* Tb5DyN6 (space group C2/m, No. 12): r²SCAN shifted to the HSE06 gap refractive index at long wavelengths 3.18, electronic permittivity 10.1, refractive index at 589 nm 2.88, birefringence at long wavelengths 0.000, birefringence at 589 nm 0.008, onset of direct absorption at 1 per μm 1.18 eV